Relaxed structures from a DFT study of these cases:
- N on O's site with added H near the interface of amorphous Al2O3 on amorphous In3GaZn2O8
- N on O's site near the interface of amorphous Al2O3 on amorphous In3GaZn2O8

They can include metastable forms and reference structures, such as a clean host or a free molecule. Learned potentials proposed many of the starting structures, and made any amorphous part.

A periodic cell (Al52Ga10HIn30NO157Zn20, charge +1, net moment 1 μB), relaxed in r2SCAN:
271
Lattice="11 0 0 0 11 0 0 0 26.1985" pbc="T T T"
O 0.336 10.064 0.223
O 7.554 9.457 0.275
In 8.261 3.481 0.397
In 2.542 3.738 0.625
O 5.572 7.14 0.644
Zn 3.594 0.308 0.742
Zn 6.91 0.221 0.781
Ga 5.737 5.245 1.039
O 9.192 5.18 1.003
In 3.484 7.435 1.092
In 9.406 9.118 1.122
O 5.981 3.172 1.173
O 1.33 7.724 1.169
O 3.859 5.197 1.4
In 0.058 6.044 1.379
Zn 0.05 2.368 1.613
O 9.183 2.205 1.734
O 3.277 9.671 1.749
O 3.314 2.014 1.881
Zn 1.335 9.669 1.982
O 1.021 3.943 2.24
O 5.899 0.077 2.439
O 9.424 7.48 2.444
O 0.853 0.733 2.584
Zn 8.428 5.712 2.704
O 8.907 10.5 2.667
In 5.351 2.073 2.81
O 6.488 5.6 2.803
O 3.982 7.243 3.147
Ga 2.37 1.455 3.395
Zn 4.202 5.189 3.382
In 4.333 9.448 3.547
Ga 10.377 0.039 3.623
Zn 8.914 2.677 3.561
O 0.58 6.5 3.602
O 0.276 9.383 3.692
O 7.192 1.948 3.967
O 9.406 4.489 3.989
Ga 10.2 7.702 4.149
O 3.674 0.426 4.242
O 4.728 3.493 4.227
O 6.184 8.915 4.244
In 7.302 10.677 4.168
In 0.618 4.44 4.252
Zn 2.349 7.1 4.253
In 6.437 6.88 4.605
O 10.122 1.474 4.738
O 1.754 2.527 4.769
O 2.666 5.258 4.762
O 8.545 7.094 5.069
O 3.043 8.684 5.173
Zn 1.235 9.305 5.453
O 8.884 10.121 5.637
In 6.389 2.816 5.689
O 6.84 4.925 5.774
In 3.192 3.682 5.878
O 10.878 7.995 5.942
O 6.391 0.514 6.017
In 8.961 4.999 6.044
Zn 4.317 0.459 6.063
O 0.058 4.691 6.26
Zn 1.179 1.557 6.364
O 5.294 6.984 6.375
In 9.157 0.984 6.556
O 4.538 2.377 6.671
O 1.576 10.656 6.698
O 8.277 2.921 6.801
In 8.936 8.379 6.942
Zn 0.49 6.402 7.051
In 3.885 8.244 7.146
Zn 5.999 5.593 7.429
O 2.056 2.91 7.606
O 4.341 10.282 7.611
O 9.428 6.386 7.672
O 10.886 1.183 7.832
N 2.111 7.134 7.798
In 6.423 10.767 8.037
O 7.248 8.787 8.14
O 4.19 4.825 8.283
H 3.353 5.32 8.251
Ga 0.642 10.402 8.252
O 8.32 0.622 8.452
In 3.899 2.57 8.715
O 10.168 9.316 8.75
O 5.9 1.778 8.864
In 7.744 2.785 8.897
O 6.857 4.835 8.996
In 0.421 2.92 9.111
Zn 8.738 5.608 9.294
O 4.441 8.132 9.389
O 9.517 3.801 9.599
Zn 2.336 7.343 9.705
O 1.687 9.831 9.672
In 3.865 10.142 9.837
O 3.164 1.12 10.004
In 6.609 8.305 10.098
O 6.021 10.388 10.218
In 9.189 0.11 10.261
O 1.898 3.704 10.346
In 5.046 5.116 10.327
Ga 10.273 8.148 10.28
O 8.621 7.242 10.404
O 10.798 1.388 10.528
O 4.649 3.175 10.723
O 0.626 7.003 10.665
Zn 1.445 0.418 10.822
Zn 5.93 1.489 10.885
O 7.915 1.714 10.909
O 3.293 6.257 11.05
O 6.124 6.545 11.279
O 9.893 9.56 11.515
Ga 3.023 2.714 11.596
In 1.484 5.317 11.831
In 9.287 2.922 11.866
O 3.631 9.599 11.982
Zn 8.01 6.375 12.13
In 4.465 7.575 12.237
O 2.103 1.294 12.392
O 10.878 4.04 12.381
O 7.972 4.511 12.523
O 6.236 8.723 12.554
O 5.215 1.299 12.692
O 2.923 4.076 12.835
Zn 5.412 10.428 12.827
O 10.005 1.42 13.321
Ga 9.915 8.998 13.297
O 8.67 7.621 13.47
Ga 0.818 1.45 13.661
O 0.605 8.392 13.724
In 2.424 9.486 13.667
O 0.938 5.686 13.996
O 3.43 7.575 13.981
Al 10.966 4.257 14.118
Ga 5.857 2.113 14.187
O 5.677 3.958 14.174
Al 7.532 4.243 14.226
O 7.675 2.439 14.442
Zn 3.836 4.529 14.366
In 7.089 8.539 14.532
O 1.27 10.952 14.61
O 0.921 2.92 14.74
O 6.287 10.465 14.661
O 9.386 9.952 14.809
O 9.425 4.548 14.927
Al 0.732 7.103 14.938
In 9.102 1.103 15.223
O 7.265 5.731 15.305
O 3.046 9.406 15.722
O 10.183 7.268 15.832
Al 3.632 7.66 15.842
O 5.217 1.609 15.906
O 4.035 5.793 15.891
Al 8.953 5.976 15.914
O 5.605 7.709 15.912
O 1.908 6.911 16.204
Al 6.1 0.09 16.278
O 2.986 3.554 16.283
Al 9.74 8.975 16.294
Al 1.8 10.537 16.298
Al 5.764 5.875 16.361
Al 1.208 2.671 16.505
O 8.052 8.496 16.594
O 10.365 2.087 16.68
Al 2.354 5.22 16.692
O 7.784 0.419 16.781
O 2.036 1.168 16.883
O 0.256 9.731 16.946
Al 4.515 2.895 16.952
O 0.62 4.338 17.047
O 5.725 4.201 17.188
Al 9.757 3.585 17.425
O 5.466 9.871 17.386
O 8.862 5.159 17.481
Al 6.52 8.304 17.471
O 8.016 2.893 17.84
O 6.604 6.434 17.94
O 3.838 7.772 17.857
Al 7.244 4.472 18.097
O 2.562 10.277 18.213
Al 7.886 1.236 18.347
Al 4.064 9.425 18.346
O 4.187 2.059 18.45
O 2.526 5.329 18.445
Al 2.52 1.16 18.713
Al 0.801 9.635 18.684
O 1.4 2.596 18.816
Al 2.692 6.987 18.95
Al 1.087 4.399 19.088
O 6.44 0.624 19.172
O 10.164 3.511 19.206
O 1.304 8.018 19.169
O 6.796 8.578 19.233
O 10.124 9.11 19.288
O 9.301 0.898 19.365
O 0.007 5.771 19.46
O 0.76 0.224 19.572
Al 10.859 1.87 19.553
Al 7.183 6.844 19.675
O 7.471 4.775 19.855
Al 10.636 7.459 19.922
Al 5.049 1.58 19.963
Al 9.402 5.063 19.983
O 8.892 6.835 20.042
O 4.501 9.395 20.141
Al 6.35 10.026 20.289
Al 9.448 10.373 20.272
O 3.328 0.914 20.397
O 3.401 6.811 20.551
O 1.817 4.334 20.9
O 5.904 6.431 20.863
O 5.884 2.875 20.957
O 7.939 10.232 21.078
O 0.406 1.921 21.29
Al 6.106 4.678 21.311
Al 4.793 7.801 21.294
O 5.539 0.404 21.396
Al 0.917 0.205 21.476
Al 3.765 10.519 21.481
Al 2.916 5.523 21.645
O 0.123 7.448 21.637
O 2.053 9.847 21.561
O 9.797 4.658 21.66
O 10.376 10.417 21.753
O 6.128 8.818 21.978
Al 1.355 3.112 22.086
O 4.337 4.603 22.211
Al 6.465 1.722 22.285
Al 1.674 8.168 22.4
Al 0.087 5.771 22.547
O 3.596 8.276 22.595
O 8.136 2.274 22.684
Al 7.531 9.573 22.66
O 7.153 4.855 22.827
O 1.863 6.319 22.816
O 2.745 2.416 22.996
Al 8.771 4.051 22.971
O 0.626 4.054 23.335
O 3.954 10.916 23.302
O 0.983 0.428 23.443
Al 10.412 9.988 23.442
Al 4.115 3.414 23.511
O 8.944 8.888 23.49
O 7.022 0.077 23.594
O 5.562 2.397 23.688
O 9.837 5.897 23.823
Al 2.622 0.867 23.88
O 0.711 8.808 23.879
O 4.969 6.422 24.121
Al 8.467 1.431 24.245
Al 6.519 5.745 24.244
Al 4.111 7.897 24.219
Al 5.386 10.785 24.346
Al 9.22 7.375 24.452
O 9.795 0.302 24.581
O 9.303 3.355 24.598
O 5.359 9.085 24.835
O 7.524 7.091 24.862
Al 0.026 3.863 24.955
O 3.977 3.381 25.297
Al 0.497 0.604 25.356
O 2.788 8.047 25.359
O 2.317 0.621 25.558
Al 5.659 2.589 25.596
O 6.556 4.566 25.574
Al 0.991 8.412 25.637
O 7.431 1.766 25.662
O 5.165 0.752 25.828
O 10.232 7.762 25.847
Al 6.527 8.195 25.842
O 0.425 2.333 25.856
O 0.984 4.96 25.963

A periodic cell (Al52Ga10HIn30NO157Zn20, charge +2), relaxed in r2SCAN:
271
Lattice="11 0 0 0 11 0 0 0 26.1985" pbc="T T T"
O 0.352 10.086 0.224
In 8.288 3.485 0.326
O 7.504 9.426 0.271
In 2.529 3.722 0.626
O 5.553 7.09 0.649
Zn 6.874 0.18 0.839
Zn 3.556 0.33 0.775
O 9.235 5.145 1.059
Ga 5.718 5.199 1.077
In 3.474 7.414 1.12
In 9.361 9.1 1.124
O 5.935 3.156 1.175
O 1.319 7.721 1.217
O 3.831 5.18 1.437
In 0.092 6.012 1.474
Zn 0.036 2.473 1.608
O 9.171 2.254 1.734
O 3.253 9.665 1.749
O 3.264 2.034 1.924
Zn 1.314 9.697 1.968
O 1.016 3.993 2.345
O 5.813 0.091 2.475
O 9.379 7.48 2.469
O 0.842 0.798 2.562
O 8.8 10.538 2.573
Zn 8.416 5.713 2.715
In 5.286 2.108 2.821
O 6.495 5.58 2.812
O 3.933 7.225 3.199
Zn 4.059 5.171 3.423
Ga 10.297 0.131 3.454
Ga 2.309 1.542 3.47
Zn 8.825 2.765 3.531
O 0.16 9.441 3.636
In 4.272 9.482 3.561
O 0.507 6.501 3.705
O 7.122 1.985 3.955
O 9.406 4.522 4.104
Ga 10.12 7.73 4.169
O 6.122 8.917 4.232
In 7.242 10.683 4.154
O 3.56 0.42 4.295
O 4.637 3.519 4.252
Zn 2.277 7.117 4.276
In 0.584 4.427 4.409
O 9.979 1.499 4.591
In 6.347 6.883 4.587
O 1.729 2.552 4.912
O 2.584 5.292 4.894
O 8.484 7.138 5.099
O 2.903 8.744 5.163
Zn 1.123 9.482 5.329
In 6.329 2.908 5.641
O 8.795 10.112 5.621
O 6.749 5.019 5.763
O 6.355 0.479 6.004
O 10.828 8.092 5.965
Zn 4.329 0.513 6.066
In 3.17 3.793 6.099
In 8.873 5.062 6.108
In 9.104 1.038 6.433
O 5.164 7.044 6.358
Zn 1.257 1.493 6.53
O 0.045 4.742 6.53
O 4.567 2.394 6.674
O 8.173 2.992 6.747
O 1.276 10.611 6.814
In 8.822 8.435 6.943
In 3.758 8.301 7.102
Zn 0.367 6.561 7.158
Zn 5.734 5.545 7.381
O 10.672 1.727 7.534
O 4.287 10.324 7.649
O 2.155 2.807 7.726
O 9.335 6.486 7.691
N 1.731 7.753 7.927
In 6.411 10.745 8.026
Ga 0.961 9.516 8.241
O 8.338 0.587 8.346
O 4.1 4.768 8.286
O 7.218 8.785 8.291
In 0.221 3.323 8.678
In 4.056 2.612 8.757
In 7.755 2.802 8.839
O 10.176 9.284 8.832
O 5.971 1.724 8.867
O 6.824 4.868 8.906
H 2.319 4.657 9.266
Zn 8.574 5.708 9.283
O 4.082 8.084 9.303
O 9.39 3.945 9.592
Zn 2.393 7.311 9.741
O 1.55 4.475 9.837
O 1.697 10.037 9.838
In 3.817 10.162 9.89
In 9.491 0.175 10.009
O 3.379 1.237 10.187
In 5.069 5.188 10.189
O 10.844 1.713 10.337
O 5.93 10.373 10.254
Ga 10.312 8.179 10.377
In 6.869 8.453 10.353
O 8.701 7.241 10.515
Zn 1.48 0.822 10.617
O 0.75 7.11 10.701
O 8.043 1.634 10.831
O 4.833 3.246 10.763
Zn 6.107 1.427 10.857
O 3.326 6.273 11.109
O 6.143 6.611 11.221
O 9.888 9.632 11.517
In 9.393 2.933 11.72
Ga 3.595 2.369 11.927
In 1.574 5.29 11.87
O 3.719 9.58 12.037
Zn 8.069 6.316 12.188
O 10.958 4.061 12.337
In 4.558 7.563 12.299
O 2.156 1.235 12.407
O 8.009 4.459 12.486
O 6.336 8.783 12.546
O 5.138 1.382 12.693
O 3.007 3.936 12.759
Zn 5.365 10.441 12.861
O 10.047 1.472 13.295
Ga 9.933 9.035 13.281
O 8.696 7.637 13.465
Ga 0.855 1.428 13.648
In 2.4 9.471 13.637
O 0.603 8.352 13.696
O 1.028 5.634 14.015
O 3.438 7.546 13.971
Al 0 4.221 14.086
O 5.684 3.952 14.15
Al 7.567 4.218 14.19
Ga 5.877 2.12 14.251
Zn 3.827 4.523 14.35
O 7.681 2.421 14.451
In 7.153 8.595 14.552
O 6.264 10.517 14.634
O 1.238 10.916 14.61
O 0.959 2.902 14.731
O 9.38 9.949 14.806
O 9.453 4.547 14.856
Al 0.746 7.075 14.926
In 9.137 1.107 15.202
O 7.288 5.707 15.271
O 3.056 9.397 15.687
O 10.192 7.247 15.814
Al 3.647 7.654 15.835
O 5.201 1.605 15.923
O 4.052 5.786 15.87
Al 8.977 5.939 15.882
O 5.636 7.707 15.881
O 1.919 6.909 16.199
Al 6.099 0.091 16.287
O 2.995 3.554 16.27
Al 5.79 5.864 16.331
Al 9.761 8.959 16.292
Al 1.812 10.517 16.292
Al 1.214 2.659 16.504
O 8.066 8.515 16.595
O 10.372 2.083 16.67
Al 2.355 5.215 16.685
O 7.786 0.422 16.762
O 2.045 1.153 16.872
O 0.267 9.711 16.946
Al 4.512 2.904 16.967
O 0.625 4.325 17.054
O 5.741 4.192 17.172
O 8.871 5.125 17.443
O 5.473 9.855 17.372
Al 9.765 3.56 17.456
Al 6.531 8.289 17.467
O 3.855 7.762 17.841
O 8.025 2.87 17.86
O 6.626 6.424 17.92
Al 7.26 4.457 18.089
O 2.572 10.254 18.198
Al 7.892 1.208 18.348
O 2.533 5.317 18.438
Al 4.079 9.413 18.351
O 4.186 2.053 18.451
Al 2.519 1.137 18.712
Al 0.81 9.616 18.686
O 1.398 2.576 18.806
Al 2.709 6.975 18.938
Al 1.103 4.379 19.094
O 6.444 0.594 19.175
O 10.164 3.492 19.236
O 1.312 7.994 19.159
O 6.805 8.56 19.23
O 10.137 9.091 19.297
O 9.31 0.869 19.367
O 0.013 5.741 19.497
O 0.779 0.208 19.574
Al 10.867 1.847 19.564
Al 7.194 6.825 19.67
O 7.484 4.764 19.849
Al 10.649 7.44 19.924
Al 5.05 1.553 19.952
Al 9.406 5.042 20.037
O 8.903 6.818 20.053
O 4.508 9.376 20.145
Al 6.358 9.996 20.304
Al 9.451 10.347 20.286
O 3.343 0.884 20.387
O 3.42 6.791 20.536
O 5.888 2.857 20.939
O 1.833 4.303 20.886
O 5.913 6.41 20.857
O 7.944 10.207 21.098
O 0.412 1.905 21.298
Al 6.094 4.663 21.306
Al 4.797 7.775 21.299
O 5.542 0.381 21.41
Al 0.921 0.188 21.488
Al 3.769 10.498 21.495
Al 2.931 5.497 21.62
O 0.143 7.427 21.64
O 2.059 9.832 21.57
O 9.759 4.652 21.733
O 10.386 10.393 21.761
O 6.136 8.785 21.968
Al 1.373 3.092 22.091
O 4.342 4.574 22.196
Al 6.418 1.72 22.27
Al 1.691 8.16 22.416
Al 0.12 5.755 22.581
O 3.607 8.256 22.604
O 8.11 2.154 22.717
Al 7.543 9.505 22.667
O 7.144 4.788 22.822
O 1.897 6.311 22.79
Al 8.71 3.891 22.941
O 2.763 2.386 22.982
O 0.68 4.059 23.334
O 3.943 10.892 23.322
O 0.976 0.41 23.461
Al 4.112 3.403 23.519
O 8.969 8.854 23.487
Al 10.44 9.97 23.458
O 5.556 2.374 23.692
O 7.01 10.968 23.655
Al 2.616 0.859 23.897
O 0.73 8.786 23.894
O 10.058 5.959 23.961
O 4.985 6.376 24.104
Al 6.536 5.698 24.248
Al 4.092 7.829 24.23
Al 8.333 1.205 24.251
Al 5.353 10.719 24.387
Al 9.255 7.37 24.488
O 9.78 0.263 24.594
O 9.286 3.479 24.586
O 5.326 9.02 24.848
Al 10.992 3.998 24.936
O 7.544 7.052 24.855
O 3.975 3.373 25.299
Al 0.472 0.653 25.375
O 2.772 7.988 25.378
O 2.298 0.702 25.581
Al 5.646 2.562 25.611
O 6.562 4.538 25.59
O 7.417 1.732 25.676
Al 0.983 8.402 25.666
O 5.143 0.721 25.846
O 0.363 2.398 25.845
Al 6.511 8.138 25.84
O 10.217 7.808 25.893
O 1.012 4.981 26.016

A periodic cell (Al52Ga10HIn30NO157Zn20, charge +2), relaxed in r2SCAN:
271
Lattice="11 0 0 0 11 0 0 0 26.1985" pbc="T T T"
O 7.519 9.453 0.245
O 0.341 10.12 0.197
In 8.289 3.5 0.303
In 2.52 3.765 0.593
O 5.571 7.118 0.622
Zn 3.548 0.363 0.742
Zn 6.871 0.197 0.818
Ga 5.722 5.226 1.037
O 9.217 5.184 1.004
In 3.488 7.455 1.085
In 9.373 9.145 1.102
O 5.943 3.178 1.159
O 1.335 7.773 1.185
O 3.839 5.219 1.399
In 0.065 6.089 1.398
Zn 0.024 2.493 1.562
O 9.163 2.255 1.707
O 3.256 9.712 1.727
O 3.275 2.059 1.897
Zn 1.316 9.723 1.946
O 1.014 4.012 2.27
O 9.376 7.516 2.441
O 5.834 0.09 2.467
O 0.829 0.81 2.517
O 8.811 10.549 2.586
Zn 8.409 5.737 2.672
In 5.3 2.107 2.796
O 6.476 5.615 2.796
O 3.954 7.294 3.156
Ga 2.307 1.524 3.411
Zn 4.14 5.239 3.373
Ga 10.307 0.152 3.455
Zn 8.832 2.763 3.508
In 4.305 9.515 3.524
O 0.529 6.566 3.626
O 0.186 9.475 3.64
O 7.128 1.989 3.943
O 9.383 4.54 4.014
Ga 10.142 7.769 4.139
O 4.687 3.547 4.21
Zn 2.296 7.163 4.225
In 7.271 10.705 4.174
O 3.587 0.459 4.268
In 0.593 4.491 4.285
O 6.133 8.949 4.264
O 9.986 1.513 4.602
In 6.395 6.915 4.583
O 1.696 2.541 4.831
O 2.636 5.32 4.784
O 8.52 7.172 5.082
O 2.914 8.787 5.141
Zn 1.147 9.546 5.349
In 6.374 2.922 5.639
O 8.817 10.142 5.655
O 6.808 5.038 5.756
In 3.188 3.706 5.855
O 10.852 8.134 5.946
Zn 4.361 0.52 6.039
O 6.367 0.503 6.01
In 8.936 5.051 6.059
O 0.066 4.875 6.289
O 5.191 7.033 6.351
In 9.183 1.055 6.48
Zn 1.214 1.608 6.544
O 4.59 2.431 6.651
O 8.188 2.99 6.759
In 8.851 8.426 6.946
O 1.197 10.687 6.855
Zn 0.413 6.575 7.062
In 3.788 8.319 7.064
Zn 5.954 5.677 7.42
O 10.676 1.917 7.584
O 2.173 2.996 7.633
O 4.295 10.331 7.611
O 9.354 6.453 7.681
N 1.77 7.733 7.872
In 6.422 10.748 8.023
Ga 0.952 9.479 8.216
O 4.19 4.864 8.323
H 3.279 5.189 8.304
O 7.217 8.757 8.257
O 8.354 0.572 8.359
In 3.985 2.574 8.696
O 10.173 9.227 8.819
O 5.951 1.746 8.88
In 7.8 2.765 8.855
O 6.821 4.853 8.956
In 0.405 3.103 9.086
Zn 8.661 5.63 9.28
O 4.121 8.079 9.269
O 9.456 3.878 9.665
Zn 2.397 7.39 9.746
O 1.721 9.773 9.88
In 3.852 10.157 9.873
O 3.191 1.155 9.993
In 9.36 0.087 10.092
O 5.958 10.335 10.197
O 1.911 3.772 10.346
In 5.084 5.13 10.319
Ga 10.302 8.102 10.346
In 6.838 8.394 10.313
O 10.817 1.485 10.441
O 8.682 7.187 10.503
O 0.702 6.933 10.556
Zn 1.424 0.504 10.705
O 4.687 3.189 10.713
O 7.986 1.631 10.839
Zn 6.003 1.502 10.889
O 3.304 6.303 11.09
O 6.138 6.582 11.263
Ga 3.047 2.704 11.549
O 9.9 9.547 11.512
In 9.306 2.887 11.822
In 1.508 5.3 11.861
O 3.727 9.579 12.024
Zn 8.073 6.298 12.201
O 2.098 1.308 12.344
In 4.545 7.568 12.308
O 10.863 4.06 12.372
O 7.95 4.45 12.523
O 6.348 8.755 12.525
O 5.262 1.306 12.671
O 2.979 4.075 12.81
Zn 5.439 10.435 12.848
O 10.023 1.419 13.314
Ga 9.936 9.009 13.3
O 8.707 7.606 13.482
Ga 0.838 1.441 13.638
O 0.624 8.367 13.693
In 2.44 9.476 13.651
O 0.957 5.666 13.999
O 3.446 7.555 13.989
Al 10.963 4.241 14.111
Ga 5.866 2.109 14.188
O 5.683 3.949 14.191
Al 7.545 4.218 14.242
Zn 3.838 4.497 14.394
O 7.681 2.42 14.463
In 7.146 8.543 14.556
O 1.282 10.939 14.586
O 0.937 2.913 14.724
O 6.285 10.44 14.664
O 9.388 9.937 14.814
O 9.427 4.544 14.913
Al 0.743 7.093 14.932
In 9.119 1.097 15.221
O 7.277 5.726 15.297
O 3.057 9.4 15.704
O 10.198 7.259 15.83
O 5.216 1.595 15.896
O 4.046 5.791 15.898
Al 8.964 5.968 15.912
Al 3.646 7.657 15.851
O 5.627 7.704 15.901
O 1.918 6.909 16.198
Al 6.104 0.082 16.277
O 2.998 3.553 16.262
Al 9.757 8.964 16.306
Al 1.813 10.53 16.284
Al 5.777 5.867 16.357
Al 1.208 2.665 16.497
O 8.07 8.486 16.606
O 10.371 2.088 16.675
Al 2.36 5.218 16.687
O 7.789 0.409 16.776
O 2.04 1.162 16.866
Al 4.524 2.887 16.943
O 0.269 9.727 16.937
O 0.626 4.334 17.044
O 5.737 4.19 17.184
Al 9.76 3.576 17.44
O 5.475 9.863 17.384
O 8.869 5.147 17.474
Al 6.527 8.296 17.472
O 8.024 2.88 17.848
O 3.847 7.772 17.845
O 6.613 6.425 17.938
Al 7.254 4.462 18.098
O 2.569 10.268 18.199
Al 7.888 1.221 18.347
Al 4.073 9.424 18.347
O 4.185 2.046 18.433
O 2.529 5.325 18.438
Al 2.517 1.147 18.702
Al 0.81 9.63 18.677
O 1.398 2.587 18.799
Al 2.7 6.985 18.934
Al 1.097 4.388 19.085
O 6.443 0.608 19.178
O 10.165 3.507 19.224
O 1.306 8.007 19.156
O 6.806 8.57 19.233
O 10.13 9.104 19.281
O 9.305 0.886 19.364
Al 10.862 1.86 19.547
O 0.013 5.755 19.492
O 0.771 0.221 19.562
Al 7.191 6.838 19.672
Al 5.041 1.56 19.94
O 7.482 4.764 19.856
Al 10.643 7.455 19.913
Al 9.403 5.054 20.019
O 8.9 6.83 20.046
O 4.507 9.387 20.139
Al 6.356 10.009 20.298
Al 9.447 10.361 20.273
O 3.335 0.896 20.383
O 3.42 6.806 20.527
O 5.874 2.866 20.926
O 1.832 4.318 20.874
O 5.909 6.42 20.852
O 7.944 10.221 21.091
O 0.406 1.92 21.284
Al 6.089 4.672 21.291
Al 4.798 7.79 21.284
O 5.533 0.387 21.404
Al 0.917 0.205 21.468
Al 3.763 10.505 21.487
Al 2.931 5.511 21.607
O 0.135 7.441 21.631
O 2.051 9.846 21.555
O 9.753 4.677 21.723
O 10.384 10.406 21.746
O 6.139 8.793 21.963
Al 1.373 3.104 22.073
O 4.34 4.588 22.187
Al 6.411 1.729 22.251
Al 1.69 8.178 22.399
Al 0.125 5.768 22.56
O 3.608 8.285 22.583
O 8.103 2.164 22.688
Al 7.546 9.516 22.659
O 7.139 4.798 22.804
O 1.899 6.334 22.772
Al 8.698 3.894 22.909
O 2.761 2.399 22.964
O 0.685 4.08 23.308
O 3.936 10.904 23.316
O 0.969 0.428 23.444
Al 10.441 9.994 23.444
Al 4.11 3.412 23.501
O 8.977 8.868 23.481
O 7.012 10.986 23.64
O 5.552 2.382 23.677
Al 2.609 0.875 23.878
O 0.729 8.806 23.875
O 10.095 5.965 23.973
O 4.993 6.407 24.082
Al 8.327 1.226 24.228
Al 6.538 5.718 24.224
Al 4.105 7.863 24.205
Al 5.356 10.745 24.369
Al 9.273 7.381 24.476
O 9.774 0.29 24.574
O 9.273 3.502 24.556
O 7.559 7.064 24.832
O 5.342 9.046 24.828
Al 10.97 4.073 24.9
Al 0.46 0.698 25.349
O 3.975 3.393 25.282
O 2.785 8.032 25.35
O 2.284 0.739 25.563
Al 5.646 2.585 25.594
O 6.554 4.554 25.564
Al 0.996 8.443 25.642
O 7.413 1.752 25.655
O 5.145 0.742 25.833
O 0.355 2.449 25.807
Al 6.53 8.161 25.812
O 10.232 7.821 25.887
O 1.013 5.037 25.978
